We ran r2SCAN meta-GGA on Ra8TiSn3O16 (space group Immm) (no spin) and found that its formation enthalpy is -2.65 eV atom⁻¹. We ran r2SCAN+rVV10 on KLaRhH6 (space group Pmmm) and found that its formation enthalpy is -0.50 eV atom⁻¹.